Calculated properties

- monoclinic LaAsO3 (P21/c): r2SCAN size of the As NMR quadrupolar coupling CQ 199 MHz, As NQR frequency ν_NQR (highest line) 100 MHz
- CaCo2Ga5 (Immm): r2SCAN size of the Co NMR quadrupolar coupling CQ 8.15 MHz, Co NQR frequency ν_NQR (highest line) 1.66 MHz
- rhombohedral Sr3CaY3Se8 (R-3m): r2SCAN+rVV10 size of the Ca NMR quadrupolar coupling CQ 0.307 MHz, Ca NQR frequency ν_NQR (highest line) 0.066 MHz, EFG tensor eigenvalue Vzz for Y 2.91 ×10²¹ V/m², electric field gradient asymmetry η at the yttrium nucleus 0.05
- double perovskite Sr2DyNbO6: r2SCAN size of the Nb NMR quadrupolar coupling CQ 10.6 MHz, Nb NQR frequency ν_NQR (highest line) 1.69 MHz
- CaGdAl3O7 (P21): r2SCAN size of the Gd NMR quadrupolar coupling CQ 613 MHz, Gd NQR frequency ν_NQR (highest line) 310 MHz
- hexagonal ThRu3B2 (P6/mmm): r2SCAN size of the Ru NMR quadrupolar coupling CQ 81.8 MHz, Ru NQR frequency ν_NQR (highest line) 24.3 MHz, EFG tensor eigenvalue Vzz for B -0.15 ×10²¹ V/m², electric field gradient asymmetry η at the boron nucleus 0.00, size of the B NMR quadrupolar coupling CQ 0.150 MHz, B NQR frequency ν_NQR (highest line) 0.075 MHz
- clinopyroxene CaMgGe2O6: r2SCAN size of the Mg NMR quadrupolar coupling CQ 15.6 MHz, Mg NQR frequency ν_NQR (highest line) 4.69 MHz, EFG tensor eigenvalue Vzz for Ge -11.2 ×10²¹ V/m², electric field gradient asymmetry η at the germanium nucleus 0.51, size of the Ge NMR quadrupolar coupling CQ 53.2 MHz, Ge NQR frequency ν_NQR (highest line) 8.67 MHz
- orthorhombic Tl3Br2Cl (Immm): r2SCAN+rVV10 size of the Cl NMR quadrupolar coupling CQ 0.848 MHz, Cl NQR frequency ν_NQR (highest line) 0.441 MHz
- Ba2NiTeO6 (Fm-3m): r2SCAN+U size of the O NMR quadrupolar coupling CQ 8.33 MHz, O NQR frequency ν_NQR (highest line) 2.50 MHz
- tetragonal Sc2NiPt (P4/mmm): r2SCAN size of the Ni NMR quadrupolar coupling CQ 0.470 MHz, Ni NQR frequency ν_NQR (highest line) 0.235 MHz
- orthorhombic RuPtGaAl (Pmmm): r2SCAN size of the Ga NMR quadrupolar coupling CQ 13.8 MHz, Ga NQR frequency ν_NQR (highest line) 7.81 MHz, EFG tensor eigenvalue Vzz for Al 0.92 ×10²¹ V/m², electric field gradient asymmetry η at the aluminum nucleus 0.17, size of the Al NMR quadrupolar coupling CQ 3.25 MHz, Al NQR frequency ν_NQR (highest line) 0.969 MHz
- hexagonal ScZrCS (P63mc): r2SCAN size of the Zr NMR quadrupolar coupling CQ 0.253 MHz, Zr NQR frequency ν_NQR (highest line) 0.076 MHz, EFG tensor eigenvalue Vzz for C 0.47 ×10²¹ V/m², electric field gradient asymmetry η at the carbon nucleus 0.00, EFG tensor eigenvalue Vzz for S 2.11 ×10²¹ V/m², electric field gradient asymmetry η at the sulfur nucleus 0.00
- monoclinic Li2Cu2(SO4)3 (C2/c): r2SCAN+U size of the Cu NMR quadrupolar coupling CQ 122 MHz, Cu NQR frequency ν_NQR (highest line) 61.5 MHz
- tetragonal Sr2CuRuO6 (I4/m): r2SCAN+U size of the Cu NMR quadrupolar coupling CQ 94.6 MHz, Cu NQR frequency ν_NQR (highest line) 47.3 MHz, EFG tensor eigenvalue Vzz for Ru -5.94 ×10²¹ V/m², electric field gradient asymmetry η at the ruthenium nucleus 0.00, size of the Ru NMR quadrupolar coupling CQ 66.0 MHz, Ru NQR frequency ν_NQR (highest line) 19.8 MHz
- trigonal BaCaOsO6 (P312): r2SCAN size of the Ca NMR quadrupolar coupling CQ 1.86 MHz, Ca NQR frequency ν_NQR (highest line) 0.399 MHz, EFG tensor eigenvalue Vzz for O 2.81 ×10²¹ V/m², electric field gradient asymmetry η at the oxygen nucleus 0.96, size of the O NMR quadrupolar coupling CQ 1.74 MHz, O NQR frequency ν_NQR (highest line) 0.464 MHz
- tetragonal CrMn2Rh (P4/mmm): r2SCAN size of the Mn NMR quadrupolar coupling CQ 30.0 MHz, Mn NQR frequency ν_NQR (highest line) 8.46 MHz, EFG tensor eigenvalue Vzz for Rh 1.04 ×10²¹ V/m², electric field gradient asymmetry η at the rhodium nucleus 0.00
- tetragonal MgZr2Co3 (P4/mmm): r2SCAN size of the Zr NMR quadrupolar coupling CQ 5.72 MHz, Zr NQR frequency ν_NQR (highest line) 1.72 MHz
- C19H7BF10O (P-1): r2SCAN+rVV10 size of the O NMR quadrupolar coupling CQ 8.50 MHz, O NQR frequency ν_NQR (highest line) 2.52 MHz
- tetragonal CaNi2Zn4 (I4/mmm): r2SCAN size of the Ni NMR quadrupolar coupling CQ 13.4 MHz, Ni NQR frequency ν_NQR (highest line) 6.72 MHz, EFG tensor eigenvalue Vzz for Zn -4.82 ×10²¹ V/m², electric field gradient asymmetry η at the zinc nucleus 0.80, size of the Zn NMR quadrupolar coupling CQ 14.2 MHz, Zn NQR frequency ν_NQR (highest line) 3.88 MHz
- rhombohedral PrCuO2 (R-3m): r2SCAN size of the O NMR quadrupolar coupling CQ 3.04 MHz, O NQR frequency ν_NQR (highest line) 0.911 MHz
- tetragonal YRhZnGe2 (I-4m2): r2SCAN size of the Zn NMR quadrupolar coupling CQ 3.39 MHz, Zn NQR frequency ν_NQR (highest line) 1.02 MHz, EFG tensor eigenvalue Vzz for Ge 5.48 ×10²¹ V/m², electric field gradient asymmetry η at the germanium nucleus 0.46, size of the Ge NMR quadrupolar coupling CQ 26.0 MHz, Ge NQR frequency ν_NQR (highest line) 4.25 MHz
- tetragonal SrLa2Mn2O7 (I4/mmm): r2SCAN+U size of the La NMR quadrupolar coupling CQ 79.4 MHz, La NQR frequency ν_NQR (highest line) 17.0 MHz, EFG tensor eigenvalue Vzz for Mn 1.86 ×10²¹ V/m², electric field gradient asymmetry η at the manganese nucleus 0.00, size of the Mn NMR quadrupolar coupling CQ 14.9 MHz, Mn NQR frequency ν_NQR (highest line) 4.46 MHz
- orthorhombic Mn(SO2)2(AsF6)2 (Fdd2): r2SCAN+U size of the As NMR quadrupolar coupling CQ 40.0 MHz, As NQR frequency ν_NQR (highest line) 20.6 MHz, EFG tensor eigenvalue Vzz for S -17.5 ×10²¹ V/m², electric field gradient asymmetry η at the sulfur nucleus 0.54, size of the S NMR quadrupolar coupling CQ 29.3 MHz, S NQR frequency ν_NQR (highest line) 15.4 MHz
- CaAu3Ga4 (P4/mmm): r2SCAN size of the Ga NMR quadrupolar coupling CQ 4.86 MHz, Ga NQR frequency ν_NQR (highest line) 2.79 MHz
- tetragonal Ti2Ir5ZnB2 (P4/mbm): r2SCAN size of the Zn NMR quadrupolar coupling CQ 4.40 MHz, Zn NQR frequency ν_NQR (highest line) 1.32 MHz, EFG tensor eigenvalue Vzz for B 0.40 ×10²¹ V/m², electric field gradient asymmetry η at the boron nucleus 0.80, size of the B NMR quadrupolar coupling CQ 0.396 MHz, B NQR frequency ν_NQR (highest line) 0.218 MHz
- orthorhombic bismuth orthotantalate (BiTaO4) (Pnc2): r2SCAN size of the Ta NMR quadrupolar coupling CQ 2295 MHz, Ta NQR frequency ν_NQR (highest line) 467 MHz
- C6H6CuN2O4 (C2/c): r2SCAN+rVV10 size of the N NMR quadrupolar coupling CQ 3.53 MHz, N NQR frequency ν_NQR (highest line) 3.06 MHz
- tetragonal barium zirconium oxide (BaZrO3) (I4/mcm): r2SCAN size of the Zr NMR quadrupolar coupling CQ 0.035 MHz, Zr NQR frequency ν_NQR (highest line) 0.011 MHz
- CsMnBi (P4/nmm): r2SCAN+rVV10 size of the Mn NMR quadrupolar coupling CQ 12.2 MHz, Mn NQR frequency ν_NQR (highest line) 3.67 MHz, EFG tensor eigenvalue Vzz for Bi -0.50 ×10²¹ V/m², electric field gradient asymmetry η at the bismuth nucleus 0.00, size of the Bi NMR quadrupolar coupling CQ 5.15 MHz, Bi NQR frequency ν_NQR (highest line) 0.858 MHz
- hexagonal LaPd2In3 (P6/mmm): r2SCAN size of the Pd NMR quadrupolar coupling CQ 17.4 MHz, Pd NQR frequency ν_NQR (highest line) 5.22 MHz, EFG tensor eigenvalue Vzz for In -9.69 ×10²¹ V/m², electric field gradient asymmetry η at the indium nucleus 0.07, size of the In NMR quadrupolar coupling CQ 181 MHz, In NQR frequency ν_NQR (highest line) 30.1 MHz
- KLiCu2Se2 (P-3m1): r2SCAN size of the Li NMR quadrupolar coupling CQ 0.017 MHz, Li NQR frequency ν_NQR (highest line) 0.009 MHz, EFG tensor eigenvalue Vzz for Cu 6.96 ×10²¹ V/m², electric field gradient asymmetry η at the copper nucleus 0.00, size of the Cu NMR quadrupolar coupling CQ 37.0 MHz, Cu NQR frequency ν_NQR (highest line) 18.5 MHz
- orthorhombic Cs2NaAlAs2 (Ibam): r2SCAN+rVV10 size of the Na NMR quadrupolar coupling CQ 3.12 MHz, Na NQR frequency ν_NQR (highest line) 1.63 MHz, EFG tensor eigenvalue Vzz for Al 0.113 ×10²¹ V/m², electric field gradient asymmetry η at the aluminum nucleus 0.10, size of the Al NMR quadrupolar coupling CQ 0.400 MHz, Al NQR frequency ν_NQR (highest line) 0.120 MHz